First-principles data

a Ga dangling bond (backed by three N) near the interface of SiO2 on the polar faces of GaN (0.7 Å into the GaN from interface 1, the Ga face, (0001), of GaN against SiO2, total charge 0, reaction: Ga• + H2S → Ga-SH + H) was studied in r²SCAN+rVV10 (remark: one path at one site in one model; the released atom ends up bonded, not free; not checked against measurements), where its E_IS relative to neutral DB + H2S(g) equals -0.28 eV and its FS energy referenced to the separated reactants, neutral dangling bond and gas-phase H2S equals 0.38 eV.